DFT results

According to rev-vdW-DF2, an ordered monolayer of the alkyne C6H10 (Si-H* + R-C≡CH → Si-CH=CHR*, R = butyl) on Si(111) with every atop Si site capped by one H atom (packing density 5.21 molecules/nm², 2 per supercell) has a number of gauche defects in the tails of 0 per cell, an avg. no. of bonds to substrate of 1 per molecule and a mean bond length between adsorbate C and surface Si of 1.88 Å.
At the transition-state theory on optB88-vdW//r2SCAN+rVV10 level, tricarbonyl(trimethylenemethane)ruthenium adsorbed on a full inhibitor layer of butyltrihydroxysilane (bound by Si(nBu)(OH)3 + NH2* → SiC4H11O3* + NH3; 3.4 per nm²) on a-Si3N4 slab terminated by NH2 (4.3 nm⁻²) and NH (4.3 nm⁻²) (1.16 nm² slab cell, gas phase at 10 Pa) (remark: not checked against measurements; one patch of a glass that a learned potential made; the slab has a lower form; with estimated vibrations) shows a log₁₀ of the equilibrium fractional surface coverage of the undissociated molecule at 250 °C, reactions excluded of -7.5.
According to detailed balance with unit sticking on r2SCAN+rVV10//rev-vdW-DF2, CH3CHO adsorbed on Rh(111) (remark: the same calculation in rev-vdW-DF2 missed its lab check on binding energies; some starts fell apart, so it may be short-lived; the slab's lower magnetic state isn't used) has a common logarithm of the desorption rate coefficient k_des in s⁻¹ at 200 °C of 4.9, a common logarithm of the desorption rate coefficient k_des in s⁻¹ at 300 °C of 7.1 and a common logarithm of the desorption rate coefficient k_des in s⁻¹ at 400 °C of 8.7.
According to r2SCAN+rVV10, the removal of one surface atom as Ge(g) on germanium (100) surface, initially bare with p(2×2) buckled dimers, with 6.3 × 10¹⁴ N atoms/cm² adsorbed (1.28 nm² supercell) (remark: not checked against measurements; a rebuilt layer, which a real surface needn't reach; an upper bound) has an E_rem, lowest value among the sites found, any ligands sourced from the surface of 5.25 eV.
At the transition-state theory on r2SCAN+rVV10 level, the reaction O-H* + ZrCp(NMe2)3 → O-Zr(C5H5)(NMe2)2* + HNMe2 (ZrCp(NMe2)3 = (cyclopentadienyl)tris(dimethylamido)zirconium) on amorphous HfO2 with 6.7 OH per nm² (1.19 nm² cell, gas at 10 Pa) (remark: this method missed its lab check on sticking probabilities; an upper limit; no saddle was found; one patch of a glass that a learned potential made) shows a log10 of the reaction probability per surface collision at 250 °C of 0.0.
According to rev-vdW-DF2, cyclo[CH2CH2CH2CH2CH2CH2CH2CH](ads) on Cu(111) (remark: this method missed its lab check) has a ΔE_form (ref. CH4(g) and H2(g)) of 6.09 eV.
At the HSE06 on r2SCAN+rVV10 geometries level, polar o-ZrO2 with 6.25% of the cations replaced by Ti (Zr30Ti2O64 SQS (one configuration), (001) film strained biaxially by 0%, collective polarization reversal, o-t-o path) shows a calculated bandgap energy (at the transition state) of 4.86 eV.
According to r²SCAN, C on Al's site next to a vacancy of O in α-Al2O3 (space group R-3c) (charge +3) (remark: such values missed their lab check, which had only other elements) has an Al 2p binding energy shift from the defect-free crystal in the initial-state approximation, for one atom 2.8 Å from the defect centre (lower value of 2 site types at this distance) of 1.33 eV, an initial-state chemical shift of the aluminum 2p binding energy, referenced to the perfect lattice, for the atom with the higher value of 2 distinct kinds lying 2.8 Å from the centre of the defect of 1.56 eV, an Al 2p EB(defective) − EB(pristine) in the initial-state picture for an atom 4.2 Å from the defect centre of 1.19 eV and an Al 2p EB(defective) − EB(pristine) in the initial-state picture for an atom 4.5 Å from the defect centre of 1.16 eV.
At the transition-state theory with Eckart tunneling on ωB97M-V//ωB97X-D3(BJ) level, the gas-phase silylation MoOCl3 + SiH4 → MoO(SiH3)Cl2 + HCl (remark: not checked against measurements) shows a log10 P_rxn (per collision, T = 100 °C, high-pressure limit) of -19.8, a log10 P_rxn (per collision, T = 200 °C, high-pressure limit) of -16.4, a log10 P_rxn (per collision, T = 300 °C, high-pressure limit) of -14.2 and a log10 P_rxn (per collision, T = 400 °C, high-pressure limit) of -12.6.
According to ωB97X-D3(BJ), gaseous PtO(OH) (name: hydroxooxoplatinum) has a Pt Hirshfeld charge of 0.36 e, a Hirshfeld charge of the lone O atom attached to the central Pt atom of -0.23 e, a Hirshfeld charge on the hydroxyl group of -0.14 e, a Hirshfeld atomic spin population of platinum of 0.41, a Hirshfeld Nα − Nβ for the terminal O on the central Pt of 0.60 and a Hirshfeld spin population of the OH ligand of -0.01.
At the HSE06 on r2SCAN geometries level, Se solute atom at an O lattice site near the I1 SF on (0001) of ZnO (space group P6_3mc, no. 186) (charge state 0) (remark: not checked against measurements) shows a segregation energy at the site closest to the fault plane (negative = bound) of -0.075 eV and a minimum segregation energy among sites near the fault, negative if attractive of -0.072 eV.
At the LDA level, GaN (wurtzite), Zn content 16.7% and Hf content 16.7% of cation sites ((0001) film, equibiaxial strain +2%, one SQS realization, cell contents Ga32Zn8Hf8N48) (remark: not checked against measurements) shows an open-circuit LA velocity along c, vL^D of 6.24 km/s.
According to LAK with a full core hole on r2SCAN geometries, an O atom (neighbours Ga at 1.87 Å (which has 5 O), In at 2.05 Å (5 O), In at 2.14 Å (6 O); 1.94 Å from the defect) at an O vacancy (charge +2; the missing O was bonded to 3 In; nearest metals In at 2.3 Å, In at 2.5 Å, In at 2.7 Å, In at 3.2 Å and Ga at 3.5 Å) in amorphous InGaZnO4 cooled from the melt at 270 K/ps (smeared by 1 eV, energy axis anchored to the peak position measured for ZnO) (remark: such values missed their lab check; a learned potential made the glass) has a rising-edge energy at 0.25 Mb in the O K-edge absorption spectrum of 531.19 eV, a center of gravity of the O K-edge absorption from 528 to 548 eV of 538.76 eV, an O K-edge XANES peak energy (peak 1 of 4) of 533.5 eV, an O K-edge NEXAFS peak energy (2nd peak out of 4) of 537.9 eV, an O K-edge absorption peak energy (3rd of 4 peaks) of 540.5 eV and an energy position of peak 4 of 4 in the O K-edge X-ray absorption near-edge structure of 546.0 eV.
At the HSE06 level, Co_Zr in monoclinic ZrO2 (total magnetization (μB): 4 for q = +1, 5 for q = 0) (remark: the same atoms are lower as another defect; the spin is unsure; from an extrapolated curve; such values missed their lab check) shows a Franck–Condon energy EFC in final charge state +1, from the ground-state geometry of initial charge state 0 of 0.89 eV and a Huang-Rhys parameter for charge state +1, from the relaxed geometry of charge state 0 of 19.
According to r2SCAN+rVV10, P21/c-phase ZrO2 with 12.5% of cation sites La, 6.25% of cation sites Ce and 3.12% of O sites vacant to compensate charge (stress-free, Zr26La4Ce2O62 SQS supercell, one configuration) has a monoclinic cell angle of 97.5 ° and a unit-cell volume per cation site of 36.81 Å3.
At the optB88-vdW//rev-vdW-DF2 level, the surface reaction CH3CH2CHC(ads) → CH3CHCHC(ads) + H(ads) on C49-TiSi2(021) with Si termination (lattice parameters a < c < b) (remark: the same calculation in rev-vdW-DF2 missed its lab check) shows a forward activation barrier from the adsorbed reactant of 0.87 eV.
According to ωB97M-V//ωB97X-D3(BJ), the gas-phase dissociation BH(NEt2)⁻ → B(NEt2) + H⁻ (remark: not checked against measurements; the ion is at best metastable) has a dissociation energy at 0 K of 2.08 eV.
According to HSE06 ΔSCF on r2SCAN+rVV10 geometries, a C atom (in C2H6HfO2; bonded to 3 H and O; 3.2 Å above the adsorbate-free surface's top heavy atom) of the adsorbed product of the step O-H* + O-Hf(OMe)3* → (O)2Hf(OMe)2* + MeOH (earlier: Hf(OMe)4 monomer binds at O-H and loses OMe as MeOH) on a-SiO2 (4.1 OH/nm²) (areal coverage of 0.69 per square nanometer) (remark: not checked against measurements; one small patch, and a learned potential made the glass; the surface is metastable, as it has a lower form; the product may have lower forms) has a C 1s ΔBE vs. C bonded to 3 H and O in Hf(OMe)4 gas of 0.35 eV.
According to ωB97X-D3(BJ), gaseous Os(OH)4⁻ (quartet, anion of: tetrahydroxoosmium) has an Os Hirshfeld charge of 0.21 e, a Hirshfeld q(OH) per ligand of -0.30 e, a Hirshfeld atomic spin population of osmium of 2.41 and a Hirshfeld spin population on each OH ligand of 0.15.
According to LDA, GaN (wurtzite), Sr content 8.33% and Sn content 8.33% of cation sites (fully relaxed, one Ga40Sr4Sn4N48 SQS, uniform switching through the layered hexagonal (P6_3/mmc) structure) (remark: the same calculation in r2SCAN+rVV10 missed its lab check; real films switch at far lower fields) has an Ec (intrinsic, max. path slope, forward) of 38.7 MV/cm and a backward intrinsic coercive field (maximum-slope estimate from the switching path) of 35.8 MV/cm.
At the optB88-vdW//rev-vdW-DF2 level, CH2 adsorbed on the CH3-precovered Al-terminated RuAl(100) surface (5.6 CH3/nm²) (supercell area of 1.07 nm²) (remark: the same calculation in rev-vdW-DF2 missed its lab check on clean surfaces) shows a ΔE_form (ref. CH4(g) and H2(g)) of 1.33 eV and a ΔE_ads relative to the clean surface (positive = weaker adsorption) of 0.36 eV.
According to r2SCAN+rVV10, a shorted capacitor of wurtzite Al0.75Sc0.25N (0001) between Zr-ended ZrB2(0001) electrodes (8 cation planes thick, ordered alloy with zigzag chains of the rarer cation, AlB2-type ZrB2 strained to fit the film, abrupt single-domain model, at the interface that the polarization points away from) (remark: not checked against measurements) has a density of atomic contacts across the interface between film-side N and electrode-side Zr of 33.4 per nm², a minimum d(N–Zr) across the interface (film N, electrode Zr) of 2.43 Å, an avg. contact length, film N to electrode Zr of 2.53 Å, a density of atomic contacts across the interface between film-side Al and electrode-side Zr of 25.1 per nm², a minimum d(Al–Zr) across the interface (film Al, electrode Zr) of 3.00 Å and an avg. contact length, film Al to electrode Zr of 3.01 Å.
At the r²SCAN level, a Ga atom (neighbours O at 1.83, 1.87, 1.89 and 1.91 Å; nearest metal Ga at 3.08 Å; 4.4 Å from the defect) at an O vacancy holding one H (charge 0; as H on metal; the missing O was bonded to 1 Ga and 3 Zn; nearest metals Zn at 1.7 Å, Zn at 2.0 Å, Ga at 2.2 Å, Zn at 2.7 Å and Ga at 3.3 Å) in a-Ga-Zn-O (cation ratio Ga:Zn = 1:1) (remark: a learned potential made the glass; this form is never the stable one in HSE06) shows a l = 0 component of the spin population in the atom's PAW augmentation sphere of 0.002 electrons, a p-orbital spin population in the atom's PAW sphere of 0.001 electrons and a local d spin magnetization in the PAW sphere of 0.000 electrons.
According to r²SCAN, O on C's site next to P on Si's site in 3C-SiC (space group F-43m) (in its lowest form at each charge) (remark: the pair may not be bound; not checked against measurements) has a trace of the relaxation volume tensor for q = +3, EF at the VBM of -1.1 Å3, a relaxation volume in charge state +3 with the Fermi level at the conduction band minimum of -2.4 Å3, a biaxial strain coefficient of the formation energy ((001) plane, tensile strain positive) in charge state +3, Fermi energy at the valence-band maximum of 21 meV/%, a rate of change of the formation energy with uniaxial-stress tensile strain along [110], q = +3, Fermi energy at the valence band edge, lowest value over orientations of -32 meV/% and a max. dE_f/dε over orientations (uniaxial stress ∥ [110], tensile ε > 0, q = +3, EF = E_VBM) of 54 meV/%.